DFT results

| Crystal | Case | Functional | Remark | Net Nb growth per cycle (100 °C) [atoms/nm²] | Net Si growth per cycle (100 °C) [atoms/nm²] | Net Nb growth per cycle (200 °C) [atoms/nm²] | Net Si growth per cycle (200 °C) [atoms/nm²] |
|---|---|---|---|---|---|---|---|
| thermal ALD of NbSi2 on Si-terminated NbSi2(10-12) from Nb(CH3O)5, then SiHCl3, then H2 | doses: 10 Pa for 2 s then 100 Pa for 10 s then 100 Pa for 10 s, with 5 s purges | a mean-field microkinetic model on optB88-vdW//rev-vdW-DF2 (worse than guessing on published processes) | this model missed its lab check; growth from the precursor alone may be false; the model has no sink for the precursor's carbon, so any that stays limits growth; some by-products' volatility is assumed; saturation is unsure, as dense layers rebuild the surface; no growth of NbSi2, with solid C favoured; that may be false, as this functional puts deposition too far uphill; not yet steady | 0.00 | 0.00 | -0.0053 | -0.013 |